DFT results

SiC in F-43m, Sc on Si's site at the C core of the 30° Shockley partial, Burgers vector 1/6⟨112⟩, line along ⟨110⟩, glide plane (111), core structure: glide set, with its core atoms paired along the line, one defect per 12.3 Å of line by r2SCAN => distance from Sc to its nearest atom (in the bulk, charge -1) 2.10 Å, Löwdin charge of Sc (in the bulk, charge -1) 1.04 e